Simulation summary

the acetylacetonate-loss step Al(C5H7O2)I2* → AlI₂* + C5H7O2* on CoAl(110) (mixed Al/Co termination) (acac: acetylacetonate) was studied in harmonic transition-state theory on RPBE//rev-vdW-DF2 (remark: an adsorbate has partly split; the program warned about an electronic state; the barrier may be far too high, as the path may not begin at the reactant's lowest pose), where its log10 of the forward rate constant in s⁻¹ (200 °C) equals -13.3, its log10 of the forward rate constant in s⁻¹ (300 °C) equals -9.0 and its log10 of the forward rate constant in s⁻¹ (400 °C) equals -6.0.
the dissociation of adsorbed IrO(CH₂CHCHCH₂) into adsorbed Ir(CH₂CHCHCH₂) and O on Ir(211) was studied in harmonic transition-state theory on RPBE//rev-vdW-DF2 (remark: the barrier may be far too high, as the path may not begin at the reactant's lowest pose), where its log10 of the forward rate constant in s⁻¹ (200 °C) equals 5.4, its log10 of the forward rate constant in s⁻¹ (300 °C) equals 6.8, its log10 of the forward rate constant in s⁻¹ (400 °C) equals 7.7 and its log10 of the backward rate constant in s⁻¹ (300 °C, per site at unit coverages) equals -0.2.
Within harmonic transition-state theory on rev-vdW-DF2, scission of surface-bound Al(CH₃)₃I into surface-bound Al(CH₃)₂I and CH₃ on Cu(111) (remark: this method missed its lab check on barriers; an adsorbate has partly split) is found to have a log10 of the forward rate constant in s⁻¹ (200 °C) of 3.8, a log10 of the forward rate constant in s⁻¹ (300 °C) of 5.2 and a log10 of the forward rate constant in s⁻¹ (400 °C) of 6.2.
cyclo[C(CCHO)CCHCHCH]* + O* → cyclo[C(CCO)CCHCHCH]* + OH* on Rh(211) was studied in harmonic transition-state theory on optB88-vdW//rev-vdW-DF2 (remark: the same calculation in rev-vdW-DF2 missed its lab check on barriers), where its log10 of the forward rate constant in s⁻¹ (200 °C, per site at unit coverages) equals 0.4, its log10 of the forward rate constant in s⁻¹ (300 °C, per site at unit coverages) equals 2.7, its log10 of the forward rate constant in s⁻¹ (400 °C, per site at unit coverages) equals 4.3 and its log10 of the backward rate constant in s⁻¹ (300 °C, per site at unit coverages) equals 0.2.
Mo(NH)(ad) → MoN(ad) + H(ad) on β-Mo₂N(001) (Mo/N-terminated) was studied in harmonic transition-state theory on r²SCAN+rVV10//rev-vdW-DF2 (remark: the same calculation in rev-vdW-DF2 missed its lab check on barriers; the program warned about an electronic state), where its log10 of the forward rate constant in s⁻¹ (200 °C) equals 3.5, its log10 of the forward rate constant in s⁻¹ (300 °C) equals 5.1 and its log10 of the forward rate constant in s⁻¹ (400 °C) equals 6.3.
the reaction Ru(dmbd)(CO)3* + O* → Ru(CO)3* + CH3C(CH2)C(CH2)(CH3)O* on Ru(0001) precovered with 7.5 O per nm² (1.59 nm² cell, dmbd: 2,3-dimethylbutadiene) was studied in harmonic transition-state theory on r²SCAN+rVV10//rev-vdW-DF2 (remark: the same calculation in rev-vdW-DF2 missed its lab check on clean surfaces' barriers; an adsorbed state may be short-lived; the barrier may be too high, as the path starts above the reactants' lowest state; only an estimate, as no saddle converged; may be too fast, as any rise to the separated fragments isn't counted), where its log10 of the forward rate constant in s⁻¹ (200 °C, per site at unit coverages) equals -15.0, its log10 of the forward rate constant in s⁻¹ (300 °C, per site at unit coverages) equals -10.0 and its log10 of the forward rate constant in s⁻¹ (400 °C, per site at unit coverages) equals -6.5.
the surface reaction MoO((CH₃)₃CN)(ads) → MoO(ads) + (CH₃)₃CN(ads) on Mo(111) was studied in harmonic transition-state theory on r²SCAN+rVV10//rev-vdW-DF2 (remark: the same calculation in rev-vdW-DF2 missed its lab check on barriers), where its log10 of the forward rate constant in s⁻¹ (200 °C) equals -1.0, its log10 of the forward rate constant in s⁻¹ (300 °C) equals 1.4, its log10 of the forward rate constant in s⁻¹ (400 °C) equals 3.1 and its log10 of the backward rate constant in s⁻¹ (300 °C, per site at unit coverages) equals 7.8.
Within harmonic transition-state theory on RPBE//rev-vdW-DF2, Al(CH₃)I₂_ads → Al(CH₃)I_ads + I_ads on aluminum-terminated Al₃Ti(110) is found to have a log10 of the forward rate constant in s⁻¹ (200 °C) of 11.9, a log10 of the forward rate constant in s⁻¹ (300 °C) of 12.0, a log10 of the forward rate constant in s⁻¹ (400 °C) of 12.0, a log10 of the backward rate constant in s⁻¹ (300 °C, per site at unit coverages) of 11.3 and a log10 of the reaction probability per collision from the gas (300 °C) of 0.0.
the dissociation of adsorbed CH₂CCHC into adsorbed CHCCHC and H on Ni(111) was studied in harmonic transition-state theory on optB88-vdW//rev-vdW-DF2 (remark: the same calculation in rev-vdW-DF2 missed its lab check on barriers), where its log10 of the forward rate constant in s⁻¹ (200 °C) equals 6.7, its log10 of the forward rate constant in s⁻¹ (300 °C) equals 7.8, its log10 of the forward rate constant in s⁻¹ (400 °C) equals 8.6 and its log10 of the backward rate constant in s⁻¹ (300 °C, per site at unit coverages) equals 5.6.
Within harmonic transition-state theory on RPBE//rev-vdW-DF2, the reaction SiICH₂CHCH₂(a) → SiCH₂CHCH₂(a) + I(a) on PtSi(011), Si termination, b < a < c axis convention is found to have a log10 of the forward rate constant in s⁻¹ (200 °C) of 8.0, a log10 of the forward rate constant in s⁻¹ (300 °C) of 8.8, a log10 of the forward rate constant in s⁻¹ (400 °C) of 9.4 and a log10 of the backward rate constant in s⁻¹ (300 °C, per site at unit coverages) of 5.4.
Within harmonic transition-state theory on r²SCAN+rVV10//rev-vdW-DF2, the reaction Ti(CH3CH(CH3)O)4* → Ti(CH3CH(CH3)O)3* + CH3CH(CH3)O* on Al-terminated γ-TiAl(110) (remark: the same calculation in rev-vdW-DF2 missed its lab check on barriers; the slab's lower magnetic state isn't used) is found to have a log10 of the forward rate constant in s⁻¹ (200 °C) of 3.7, a log10 of the forward rate constant in s⁻¹ (300 °C) of 5.4, a log10 of the forward rate constant in s⁻¹ (400 °C) of 6.7, a log10 of the backward rate constant in s⁻¹ (300 °C, per site at unit coverages) of 5.1 and a log10 of the reaction probability per collision from the gas (300 °C) of 0.0.
Within harmonic transition-state theory on rev-vdW-DF2, the reaction Ni(CH2CHCH2)(Cp)* → Ni(Cp)* + CH2CHCH2* on Ni/Si-terminated NiSi(111) precovered with 2.6 Si per nm² (slab area 1.16 × 10⁻¹⁴ cm² per cell) (remark: this method missed its lab check on clean surfaces' barriers; may be too fast, as any rise to the separated fragments isn't counted) is found to have a log10 of the forward rate constant in s⁻¹ (200 °C) of 9.8, a log10 of the forward rate constant in s⁻¹ (300 °C) of 10.4, a log10 of the forward rate constant in s⁻¹ (400 °C) of 10.9 and a log10 of the reaction probability per collision from the gas (300 °C) of 0.0.
surface decomposition of Co(PF₃)* to Co* + PF₃* on the mixed Co/Si termination of CoSi(100) was studied in harmonic transition-state theory on optB88-vdW//rev-vdW-DF2 (remark: the same calculation in rev-vdW-DF2 missed its lab check on barriers), where its log10 of the forward rate constant in s⁻¹ (200 °C) equals 8.4, its log10 of the forward rate constant in s⁻¹ (300 °C) equals 9.1, its log10 of the forward rate constant in s⁻¹ (400 °C) equals 9.7 and its log10 of the backward rate constant in s⁻¹ (300 °C, per site at unit coverages) equals 9.1.
Within harmonic transition-state theory on r²SCAN+rVV10//rev-vdW-DF2, the elementary step H₂O* → OH* + H* at the Al/Sc-terminated (111) surface of Al₃Sc (remark: the same calculation in rev-vdW-DF2 missed its lab check on barriers) is found to have a log10 of the forward rate constant in s⁻¹ (200 °C) of 5.6, a log10 of the forward rate constant in s⁻¹ (300 °C) of 6.8, a log10 of the forward rate constant in s⁻¹ (400 °C) of 7.6, a log10 of the backward rate constant in s⁻¹ (300 °C, per site at unit coverages) of -3.8 and a log10 of the reaction probability per collision from the gas (300 °C) of -0.9.
the reaction Al(acac)* → Al* + acac* on Al-terminated RuAl(100) (acac: acetylacetonate) was studied in harmonic transition-state theory on optB88-vdW//rev-vdW-DF2 (remark: the same calculation in rev-vdW-DF2 missed its lab check on barriers), where its log10 of the forward rate constant in s⁻¹ (200 °C) equals 0.6, its log10 of the forward rate constant in s⁻¹ (300 °C) equals 3.1, its log10 of the forward rate constant in s⁻¹ (400 °C) equals 4.8 and its log10 of the backward rate constant in s⁻¹ (300 °C, per site at unit coverages) equals 11.6.
Within harmonic transition-state theory on rev-vdW-DF2, the elementary step SiHI₃* → SiI₃* + H* over the silicon-terminated (021) facet of C49-phase TiSi₂ (axis convention a < c < b) (remark: this method missed its lab check on barriers) is found to have a log10 of the forward rate constant in s⁻¹ (200 °C) of 11.9, a log10 of the forward rate constant in s⁻¹ (300 °C) of 12.0, a log10 of the forward rate constant in s⁻¹ (400 °C) of 12.1 and a log10 of the reaction probability per collision from the gas (300 °C) of -0.2.
the surface reaction AlCl_ad → Al_ad + Cl_ad on the Al termination of Al₃Ta(110) was studied in harmonic transition-state theory on r²SCAN+rVV10//rev-vdW-DF2 (remark: the same calculation in rev-vdW-DF2 missed its lab check on barriers; the saddle is mainly another motion than the bond's breaking), where its log10 of the forward rate constant in s⁻¹ (200 °C) equals 10.2, its log10 of the forward rate constant in s⁻¹ (300 °C) equals 10.6, its log10 of the forward rate constant in s⁻¹ (400 °C) equals 10.9, its log10 of the backward rate constant in s⁻¹ (300 °C, per site at unit coverages) equals 8.6 and its log10 of the reaction probability per collision from the gas (300 °C) equals 0.0.
Within harmonic transition-state theory on optB88-vdW//rev-vdW-DF2, the elementary step CH₃CH(CH₃)CH₃* → CH₃CH(CH₂)CH₃* + H* at the Al/Ir-terminated (110) surface of IrAl (remark: the same calculation in rev-vdW-DF2 missed its lab check on barriers) is found to have a log10 of the forward rate constant in s⁻¹ (200 °C) of 4.0, a log10 of the forward rate constant in s⁻¹ (300 °C) of 5.5, a log10 of the forward rate constant in s⁻¹ (400 °C) of 6.5, a log10 of the backward rate constant in s⁻¹ (300 °C, per site at unit coverages) of 6.3 and a log10 of the reaction probability per collision from the gas (300 °C) of -5.3.
Within harmonic transition-state theory on r²SCAN+rVV10//rev-vdW-DF2, the reaction H2O* + O* → 2 OH* on Si-terminated hexagonal MoSi2(10-11) (remark: the same calculation in rev-vdW-DF2 missed its lab check on barriers) is found to have a log10 of the forward rate constant in s⁻¹ (200 °C, per site at unit coverages) of 11.2, a log10 of the forward rate constant in s⁻¹ (300 °C, per site at unit coverages) of 11.4, a log10 of the forward rate constant in s⁻¹ (400 °C, per site at unit coverages) of 11.5 and a log10 of the backward rate constant in s⁻¹ (300 °C, per site at unit coverages) of 2.9.
the elementary step AlClF* → AlCl* + F* at the Al/Rh-terminated (110) surface of RhAl was studied in harmonic transition-state theory on RPBE//rev-vdW-DF2, where its log10 of the forward rate constant in s⁻¹ (200 °C) equals 4.9, its log10 of the forward rate constant in s⁻¹ (300 °C) equals 6.3, its log10 of the forward rate constant in s⁻¹ (400 °C) equals 7.3 and its log10 of the backward rate constant in s⁻¹ (300 °C, per site at unit coverages) equals 10.4.
the SiH₂F₂* → SiH₂F* + F* step on the Ni-terminated δ-Ni₂Si(100) slab (axes b < a < c) was studied in harmonic transition-state theory on RPBE//rev-vdW-DF2 (remark: it probably has a faster way to split), where its log10 of the forward rate constant in s⁻¹ (200 °C) equals 0.8, its log10 of the forward rate constant in s⁻¹ (300 °C) equals 2.8, its log10 of the forward rate constant in s⁻¹ (400 °C) equals 4.2, its log10 of the backward rate constant in s⁻¹ (300 °C, per site at unit coverages) equals 7.1 and its log10 of the reaction probability per collision from the gas (300 °C) equals -4.0.
Within harmonic transition-state theory on RPBE//rev-vdW-DF2, the reaction CN* → C* + N* on Si-terminated CoSi2(111) precovered with 16.1 Si per nm² (slab area 1.12 × 10⁻¹⁴ cm² per cell) (remark: the saddle has no imaginary mode on a rigid slab; the surface itself rearranges) is found to have a log10 of the forward rate constant in s⁻¹ (200 °C) of -14.7, a log10 of the forward rate constant in s⁻¹ (300 °C) of -10.2 and a log10 of the forward rate constant in s⁻¹ (400 °C) of -7.0.
the carbon-depositing step CH₃N(C)CH₂CH₂N* → CH₃NCH₂CH₂N* + C* on mixed aluminum/nickel-terminated NiAl(110) was studied in harmonic transition-state theory on optB88-vdW//rev-vdW-DF2 (remark: the same calculation in rev-vdW-DF2 missed its lab check on barriers), where its log10 of the forward rate constant in s⁻¹ (200 °C) equals 1.9, its log10 of the forward rate constant in s⁻¹ (300 °C) equals 3.8, its log10 of the forward rate constant in s⁻¹ (400 °C) equals 5.1 and its log10 of the backward rate constant in s⁻¹ (300 °C, per site at unit coverages) equals 4.2.
the elementary step CH₃CH₂CH₂CH* → CH₃CH₂CH₂C* + H* at the N/Ti-terminated (100) surface of TiN was studied in harmonic transition-state theory on r²SCAN+rVV10//rev-vdW-DF2 (remark: the same calculation in rev-vdW-DF2 missed its lab check on barriers), where its log10 of the forward rate constant in s⁻¹ (200 °C) equals 1.9, its log10 of the forward rate constant in s⁻¹ (300 °C) equals 3.9, its log10 of the forward rate constant in s⁻¹ (400 °C) equals 5.3 and its log10 of the backward rate constant in s⁻¹ (300 °C, per site at unit coverages) equals 8.4.